Calculated properties

[r2SCAN+U] O12 Sr3 V5 (space group I41/acd, tetragonal): N_V (300 K) = 5.8e+20 per cm³, energy separation to the next valence band of the same spin = 0.00 eV
[r2SCAN+U] La2CoMnO6 (lanthanum cobalt manganite) (space group C2/m, monoclinic): N_V (300 K) = 1.7e+19 per cm³, energy separation to the next valence band of the same spin = 0.04 eV, E_VBM − E_VBM(opposite spin) = 0.18 eV
[r2SCAN+U] Be1 Ca2 Mn1 O5 (space group Cmc21, orthorhombic): N_V (300 K) = 6.6e+19 per cm³, energy separation to the next valence band of the same spin = 0.00 eV, E_VBM − E_VBM(opposite spin) = 0.12 eV
[r2SCAN+rVV10] Cu1 Fr2 Mn1 S4 (space group Fddd, orthorhombic): N_V (300 K) = 1.2e+20 per cm³, energy separation to the next valence band of the same spin = 0.00 eV, E_VBM − E_VBM(opposite spin) = 0.18 eV
[r2SCAN+rVV10] C13H12ClCuN9S (space group Cmc21, orthorhombic): N_V (300 K) = 4.8e+20 per cm³, energy separation to the next valence band of the same spin = 0.00 eV, E_VBM − E_VBM(opposite spin) = 0.10 eV
[r2SCAN+rVV10] C6H6Cl2CuN4 (space group P-1, triclinic): N_V (300 K) = 5e+20 per cm³, energy separation to the next valence band of the same spin = 0.00 eV, E_VBM − E_VBM(opposite spin) = 0.10 eV
[r2SCAN+U] Cr1 O5 Si1 Zn1 (space group P-1, triclinic): N_V (300 K) = 1.3e+20 per cm³, energy separation to the next valence band of the same spin = 0.07 eV, E_VBM − E_VBM(opposite spin) = 0.58 eV
[DFT-r2SCAN] Li2CeTmSe4 (space group P2/m): N_V (300 K) = 1.4e+21 per cm³, energy separation to the next valence band of the same spin = 1.37 eV, E_VBM − E_VBM(opposite spin) = 1.40 eV
[DFT-r2SCAN] Li4CuOsO6 (space group C2): N_V (300 K) = 2.6e+20 per cm³, energy separation to the next valence band of the same spin = 0.08 eV, E_VBM − E_VBM(opposite spin) = 0.70 eV
[r2SCAN+U+rVV10] Au1 Cl6 Tl1 V1 (space group P1, triclinic): N_V (300 K) = 1.2e+20 per cm³, energy separation to the next valence band of the same spin = 0.16 eV, E_VBM − E_VBM(opposite spin) = 0.19 eV
[r2SCAN+U] double perovskite Sr2MnUO6: N_V (300 K) = 3.1e+20 per cm³, energy separation to the next valence band of the same spin = 0.00 eV, E_VBM − E_VBM(opposite spin) = 1.57 eV
[r2SCAN+rVV10] Bi1 Eu1 Hg1 K1 (space group F-43m, cubic): N_V (300 K) = 2.4e+20 per cm³, energy separation to the next valence band of the same spin = 0.13 eV, E_VBM − E_VBM(opposite spin) = 0.50 eV
[r2SCAN+U] F3 Mn2 O1 (space group Cmcm, orthorhombic): N_V (300 K) = 2.8e+20 per cm³, energy separation to the next valence band of the same spin = 0.04 eV, E_VBM − E_VBM(opposite spin) = 1.97 eV
[DFT-r2SCAN] Np1 O12 Tl2 W3 (space group R-3m, rhombohedral): N_V (300 K) = 2.3e+20 per cm³, energy separation to the next valence band of the same spin = 0.00 eV, E_VBM − E_VBM(opposite spin) = 1.46 eV
[r2SCAN+rVV10] Li2CaPuCl8 (space group P-1): N_V (300 K) = 2.5e+20 per cm³, energy separation to the next valence band of the same spin = 0.09 eV, E_VBM − E_VBM(opposite spin) = 0.29 eV
[r2SCAN+rVV10] Gd1 I6 Tl3 (space group C2, monoclinic): N_V (300 K) = 8.2e+18 per cm³, energy separation to the next valence band of the same spin = 0.33 eV, E_VBM − E_VBM(opposite spin) = 0.05 eV